DFT results

At the RPBE//rev-vdW-DF2 level, the reaction Rh(cod)(Cp)* → Rh(cod)* + (Cp)* on Rh(111) precovered with 7.6 O per nm² (1.57 nm² cell, cod: 1,5-cyclooctadiene) (remark: the layer has a lower arrangement that the search missed; the search may have missed a lower arrangement of the layer; the path may rise further; any barrier to entering the layer is left out; only an estimate, as no saddle converged) shows a transition-state level on the energy profile, with the gas-phase reactant as zero of 1.10 eV.